CaPd₂SiAs (No. 107) by PBEsol → density of states within about 0.2 eV of the Fermi energy 0.486 states/eV per atom, G_H 37.41 GPa, modulus of elasticity (Hill average) 100.9 GPa, elastic stiffness constant C11 167.6 GPa, elastic stiffness constant C12 54.25 GPa, elastic stiffness constant C13 97.87 GPa
Ir₂AlGa (No. 225), lattice parameters set to Ir₂ZnGa values by PBEsol → density of states within about 0.2 eV of the Fermi energy 0.419 states/eV per atom, mean carrier speed at the Fermi energy 3.647 10⁵ m/s, isotropically averaged Drude plasma energy 4.677 eV, product of resistivity and electron mean free path, averaged over directions 19.34 10⁻¹⁶ Ω m²
TiPdCu (I4mm) by HISS+SOC → density of states within about 0.2 eV of the Fermi energy 0.318 states/eV per atom, mean carrier speed at the Fermi energy 5.159 10⁵ m/s
MgCuAl (No. 107) by SCAN → density of states within about 0.2 eV of the Fermi energy 0.293 states/eV per atom, mean carrier speed at the Fermi energy 10.10 10⁵ m/s